First-principles data

orthorhombic Ag2 Al3 Ca3 Mg1 Tl6 in F222 was studied in SOGGA11 (remark: doubtful: it includes the strain energy of another functional's geometry), where its energy of mixing ΔE_mix (reference states: CaMgTl2Al and CaAgTl2Al, both in space group I-4m2) equals -1.765 meV atom⁻¹.